Computed values

| Formula | Space group | Method | Remark | Excess enthalpy over a mechanical mixture of Cm In5As3Sb2 and Cm Al5As3Sb2 [meV atom⁻¹] |
|---|---|---|---|---|
| AlIn4As3Sb2 | Cm | r2SCAN0 | doubtful: it includes the strain energy of another functional's geometry | 5.302 |
| Al3In2As3Sb2 | Cm | PBE+D3(BJ) | doubtful: it includes the strain energy of another functional's geometry | 12.19 |